{"compound": "YIr2Sn2", "space_group": "P4/nmm", "method": "DFT (r2SCAN)", "reflectivity for light of wavelength 450 nm [%]": 43, "reflectivity for light of wavelength 550 nm [%]": 50, "reflectivity for light of wavelength 633 nm [%]": 50, "reflectivity for light of wavelength 650 nm [%]": 50}
{"compound": "Sc2MnAuC", "space_group": "P4/mmm", "method": "DFT (r2SCAN)", "magnetic moment [Bohr magnetons per atom]": 0.0}